First-principles data

HSE06 on r2SCAN geometries predicts that an O atom (bonded to 2 Ga and 1 Zn at 1.86 to 1.97 Å) in a-InGaZnO4 (cooling rate 270 K/ps) (defect-free, quenched sample 4) (remark: such values missed their lab check; a learned potential made the glass) has an oxygen-17 quadrupolar coupling C_Q of 4.77 MHz.